Ba2IrMnO6 (Fm-3m), neutral Ir vacancy, 40-atom cell by r2SCAN-L (remark: doubtful: the cells may be in different spin or electronic states, so their differences needn't come from the stated change) → density of states within about 0.4 eV of the Fermi level 0.524 states/eV per atom, spin polarisation near the Fermi level 54.64 %, net spin moment of the cell 19.75 μB
ordered PdTe$_{1.25}$S$_{0.75}$ (P3m1, #156), neutral Te-on-S antisite (Te$_\text{S}$) (site 3 of 3), supercell of 36 atoms by r2SCAN+rVV10 → density of states within about 0.4 eV of the Fermi level 0.435 states/eV per atom
Bi$_5$HfLa$_3$ (P6$_3$/mcm, #193) by PBEsol → density of states within about 0.4 eV of the Fermi level 0.340 states/eV per atom
Nb5Ge2Sb (I4/mcm), neutral H interstitial, 32-atom cell by r2SCAN+SOC → density of states within about 0.4 eV of the Fermi level 0.534 states/eV per atom
SrMg6Al2 (P4/mmm), Ca substituting for Sr, 1 in 4 by HSE06 → density of states within about 0.4 eV of the Fermi level 0.341 states/eV per atom
CaMo2O4 (Cmcm) by r²SCAN → density of states within about 0.4 eV of the Fermi level 0.285 states/eV per atom
CGaTa$_2$ MAX phase, Ta-site Sn (Sn$_\text{Ta}$), substitution level 1/16 by optB88-vdW → density of states within about 0.4 eV of the Fermi level 0.381 states/eV per atom
Cd$_3$In (P4/mmm, #123), at a (001) biaxial strain of +0.8% by PBEsol → density of states within about 0.4 eV of the Fermi level 0.350 states/eV per atom
AlAuNb (P$\bar{6}$m2, #187), Al-site Ge (Ge$_\text{Al}$), substitution level 1/12 by v2-sregTM → density of states within about 0.4 eV of the Fermi level 0.634 states/eV per atom
CGeY$_3$ (Pm$\bar{3}$m, #221) by mBEEF → density of states within about 0.4 eV of the Fermi level 0.422 states/eV per atom
CoPtZn$_2$ (P4/mmm, #123) by r²SCAN → density of states within about 0.4 eV of the Fermi level 0.292 states/eV per atom, spin polarisation near the Fermi level -15.38 %, largest spin moment on one atom 1.686 μB
NbPtSi (Pnma, #62), Pt-site Zn (Zn$_\text{Pt}$), substitution level 1/8 by TASK → density of states within about 0.4 eV of the Fermi level 0.428 states/eV per atom
AgBi$_3$Te$_4$ (I4/mmm, #139) by HSE06 → density of states within about 0.4 eV of the Fermi level 0.415 states/eV per atom
ScNiSi3 (Cmmm), neutral Sc interstitial, 50-atom cell by r2SCAN+rVV10 → density of states within about 0.4 eV of the Fermi level 0.221 states/eV per atom
Ta5As2P3 (P-6m2), Si substituting for As, 1 in 6 by MGGAC (remark: doubtful) → density of states within about 0.4 eV of the Fermi level 0.244 states/eV per atom
Ge$_2$La$_5$Te (Fmmm, #69), Ge-site Bi (Bi$_\text{Ge}$) (site 2 of 2), substitution level 1/8 by LDA → density of states within about 0.4 eV of the Fermi level 1.120 states/eV per atom
gamma′-AlNi$_3$, Al-site Ge (Ge$_\text{Al}$), 25% Ge substitution by SCAN+rVV10 → density of states within about 0.4 eV of the Fermi level 0.589 states/eV per atom, spin polarisation near the Fermi level -44.27 %, net spin moment of the cell 3.21 μB, largest spin moment on one atom 0.298 μB
GeRu$_3$SiW (I4/mmm, #139) by SCAN+rVV10 → density of states within about 0.4 eV of the Fermi level 0.408 states/eV per atom
C$_5$Hf$_4$Mo (R$\bar{3}$m, #166) by r²SCAN (remark: doubtful: the cell's symmetry or starting geometry may have kept it from a lower structure) → density of states within about 0.4 eV of the Fermi level 0.198 states/eV per atom
Ag$_2$Nb$_3$Se$_6$Te (Amm2, #38) by HSE06 → density of states within about 0.4 eV of the Fermi level 0.328 states/eV per atom
BPd$_2$ (Pnnm, #58) by HSEsol → density of states within about 0.4 eV of the Fermi level 0.204 states/eV per atom
NiPPt$_5$ (P4/mmm, #123) by HSE06 (remark: not the ground state; doubtful) → density of states within about 0.4 eV of the Fermi level 0.607 states/eV per atom
CIn$_5$NP$_3$ (Cm, #8) by vdW-DF-cx → density of states within about 0.4 eV of the Fermi level 0.461 states/eV per atom
BaGe$_2$LaRu$_2$ (P4mm, #99), Ru-site Ni (Ni$_\text{Ru}$), substitution level 1/8 by r²SCAN → density of states within about 0.4 eV of the Fermi level 0.640 states/eV per atom